First-principles data

At the a collision-limit estimate on CCSD(T)//PBE0-D3(BJ) level, the gas-phase reaction TiCl4 → TiCl3 + Cl (remark: not checked against measurements) shows an upper bound on log10(k∞/s⁻¹) at 200 °C of -23.8, an upper bound on log10(k∞/s⁻¹) at 300 °C of -16.6 and an upper bound on log10(k∞/s⁻¹) at 400 °C of -11.6. According to a collision-limit estimate on r2SCAN-D4//PBE0-D3(BJ), the gas-phase reaction ReO3F → ReO3 + F (remark: not checked against measurements) has an upper bound on log10(k∞/s⁻¹) at 200 °C of -42.0, an upper bound on log10(k∞/s⁻¹) at 300 °C of -31.6 and an upper bound on log10(k∞/s⁻¹) at 400 °C of -24.3. At the a collision-limit estimate on CCSD(T)//PBE0-D3(BJ) level, the gas-phase reaction WH6 → WH5 + H (remark: not checked against measurements) shows an upper bound on log10(k∞/s⁻¹) at 200 °C of -12.7, an upper bound on log10(k∞/s⁻¹) at 300 °C of -7.4 and an upper bound on log10(k∞/s⁻¹) at 400 °C of -3.7. At the a collision-limit estimate on ωB97M(2)//PBE0-D3(BJ) level, the gas-phase reaction Li(NEtMe) → Li + NEtMe (remark: not checked against measurements) shows an upper bound on log10(k∞/s⁻¹) at 200 °C of -10.1, an upper bound on log10(k∞/s⁻¹) at 300 °C of -5.5 and an upper bound on log10(k∞/s⁻¹) at 400 °C of -2.2. At the a collision-limit estimate on ωB97M(2)//PBE0-D3(BJ) level, the gas-phase reaction CoF3 → CoF2 + F (remark: not checked against measurements) shows an upper bound on log10(k∞/s⁻¹) at 200 °C of -15.3, an upper bound on log10(k∞/s⁻¹) at 300 °C of -9.8 and an upper bound on log10(k∞/s⁻¹) at 400 °C of -6.0. At the a collision-limit estimate on PBE0-D3(BJ) level, the gas-phase reaction Rh(Me-amd)(C2H4)2 → Rh(Me-amd)(C2H4) + C2H4 (Me-amd: N,N'-dimethylacetamidinato) (remark: not checked against measurements) shows an upper bound on log10(k∞/s⁻¹) at 200 °C of 0.8, an upper bound on log10(k∞/s⁻¹) at 300 °C of 3.8 and an upper bound on log10(k∞/s⁻¹) at 400 °C of 6.0. According to a collision-limit estimate on r2SCAN-D4//PBE0-D3(BJ), the gas-phase reaction In(allyl) → In + allyl (remark: not checked against measurements; spin-orbit coupling is treated only roughly) has an upper bound on log10(k∞/s⁻¹) at 200 °C of -3.4, an upper bound on log10(k∞/s⁻¹) at 300 °C of -0.1 and an upper bound on log10(k∞/s⁻¹) at 400 °C of 2.3. According to a collision-limit estimate on PBE0-D3(BJ), the gas-phase reaction La(dmamp)3 → La(dmamp)2 + dmamp (dmamp: 1-dimethylamino-2-methyl-2-propoxo) (remark: not checked against measurements; the functionals disagree widely) has an upper bound on log10(k∞/s⁻¹) at 200 °C of -32.0, an upper bound on log10(k∞/s⁻¹) at 300 °C of -22.6 and an upper bound on log10(k∞/s⁻¹) at 400 °C of -16.0. At the a collision-limit estimate on CCSD(T)//PBE0-D3(BJ) level, the gas-phase reaction [CaF2]2 → 2 CaF2 (remark: not checked against measurements) shows an upper bound on log10(k∞/s⁻¹) at 200 °C of -12.8, an upper bound on log10(k∞/s⁻¹) at 300 °C of -7.4 and an upper bound on log10(k∞/s⁻¹) at 400 °C of -3.6. According to a collision-limit estimate on r2SCAN-D4//PBE0-D3(BJ), the gas-phase reaction GaF3(NCMe) → GaF3 + MeCN (NCMe: acetonitrile) (remark: not checked against measurements) has an upper bound on log10(k∞/s⁻¹) at 200 °C of 4.3, an upper bound on log10(k∞/s⁻¹) at 300 °C of 6.5 and an upper bound on log10(k∞/s⁻¹) at 400 °C of 8.1. According to a collision-limit estimate on PBE0-D3(BJ), the gas-phase reaction [BeH2]2 → 2 BeH2 (remark: not checked against measurements) has an upper bound on log10(k∞/s⁻¹) at 200 °C of 0.2, an upper bound on log10(k∞/s⁻¹) at 300 °C of 3.0 and an upper bound on log10(k∞/s⁻¹) at 400 °C of 4.9. According to a collision-limit estimate on PBE0-D3(BJ), the gas-phase reaction ZnMe(OSiMe3) → ZnMe + OSiMe3 (remark: not checked against measurements) has an upper bound on log10(k∞/s⁻¹) at 200 °C of -29.5, an upper bound on log10(k∞/s⁻¹) at 300 °C of -21.3 and an upper bound on log10(k∞/s⁻¹) at 400 °C of -15.5. According to a collision-limit estimate on ωB97M(2)//PBE0-D3(BJ), the gas-phase reaction Zr(NEtMe)4 → Zr(NEtMe)3 + NEtMe (remark: not checked against measurements) has an upper bound on log10(k∞/s⁻¹) at 200 °C of -20.8, an upper bound on log10(k∞/s⁻¹) at 300 °C of -13.6 and an upper bound on log10(k∞/s⁻¹) at 400 °C of -8.5. At the a collision-limit estimate on PBE0-D3(BJ) level, the gas-phase reaction SeMePh → SeMe + Ph (remark: not checked against measurements) shows an upper bound on log10(k∞/s⁻¹) at 200 °C of -15.1, an upper bound on log10(k∞/s⁻¹) at 300 °C of -9.2 and an upper bound on log10(k∞/s⁻¹) at 400 °C of -5.1. At the a collision-limit estimate on ωB97M-V//PBE0-D3(BJ) level, the gas-phase reaction Ga(allyl)Me2 → GaMe2 + allyl (remark: not checked against measurements) shows an upper bound on log10(k∞/s⁻¹) at 200 °C of -9.2, an upper bound on log10(k∞/s⁻¹) at 300 °C of -4.4 and an upper bound on log10(k∞/s⁻¹) at 400 °C of -1.0. At the a collision-limit estimate on CCSD(T)//PBE0-D3(BJ) level, the gas-phase reaction TiCl4(SMe2) → TiCl4 + Me2S (remark: not checked against measurements) shows an upper bound on log10(k∞/s⁻¹) at 200 °C of 12.4. At the a collision-limit estimate on CCSD(T)//PBE0-D3(BJ) level, the gas-phase reaction BiH2(NHtBu) → BiH2 + NHtBu (remark: not checked against measurements) shows an upper bound on log10(k∞/s⁻¹) at 200 °C of -2.6, an upper bound on log10(k∞/s⁻¹) at 300 °C of 1.1 and an upper bound on log10(k∞/s⁻¹) at 400 °C of 3.7. At the a collision-limit estimate on ωB97M(2)//PBE0-D3(BJ) level, the gas-phase reaction Mo(OtBu)5 → Mo(OtBu)4 + OtBu (remark: not checked against measurements; a ground state's spin is unsure) shows an upper bound on log10(k∞/s⁻¹) at 200 °C of -9.5, an upper bound on log10(k∞/s⁻¹) at 300 °C of -4.3 and an upper bound on log10(k∞/s⁻¹) at 400 °C of -0.6. At the a collision-limit estimate on PBE0-D3(BJ) level, the gas-phase reaction Si(SiH3)(OMe)3 → Si(SiH3)(OMe)2 + OMe (remark: not checked against measurements) shows an upper bound on log10(k∞/s⁻¹) at 200 °C of -31.3, an upper bound on log10(k∞/s⁻¹) at 300 °C of -22.5 and an upper bound on log10(k∞/s⁻¹) at 400 °C of -16.2. At the a collision-limit estimate on r2SCAN-D4//PBE0-D3(BJ) level, the gas-phase reaction BF(OH)2 → BF(OH) + OH (remark: not checked against measurements) shows an upper bound on log10(k∞/s⁻¹) at 200 °C of -47.0, an upper bound on log10(k∞/s⁻¹) at 300 °C of -35.6 and an upper bound on log10(k∞/s⁻¹) at 400 °C of -27.6. According to a collision-limit estimate on ωB97M(2)//PBE0-D3(BJ), the gas-phase reaction [AlH2(NH2)]2 → 2 AlH2(NH2) (remark: not checked against measurements) has an upper bound on log10(k∞/s⁻¹) at 200 °C of -6.4, an upper bound on log10(k∞/s⁻¹) at 300 °C of -1.9 and an upper bound on log10(k∞/s⁻¹) at 400 °C of 1.2. At the a collision-limit estimate on CCSD(T)//PBE0-D3(BJ) level, the gas-phase reaction TeI → Te + I (remark: not checked against measurements; spin-orbit coupling is treated only roughly) shows an upper bound on log10(k∞/s⁻¹) at 200 °C of -4.5, an upper bound on log10(k∞/s⁻¹) at 300 °C of -1.2 and an upper bound on log10(k∞/s⁻¹) at 400 °C of 1.1. At the a collision-limit estimate on r2SCAN-D4//PBE0-D3(BJ) level, the gas-phase reaction ZnH(hmds) → ZnH + hmds (hmds: bis(trimethylsilyl)amido) (remark: not checked against measurements) shows an upper bound on log10(k∞/s⁻¹) at 200 °C of -22.3, an upper bound on log10(k∞/s⁻¹) at 300 °C of -15.1 and an upper bound on log10(k∞/s⁻¹) at 400 °C of -10.1. According to a collision-limit estimate on ωB97M(2)//PBE0-D3(BJ), the gas-phase reaction InH(NMe2)2 → InH(NMe2) + NMe2 (remark: not checked against measurements) has an upper bound on log10(k∞/s⁻¹) at 200 °C of -8.1, an upper bound on log10(k∞/s⁻¹) at 300 °C of -3.2 and an upper bound on log10(k∞/s⁻¹) at 400 °C of 0.2.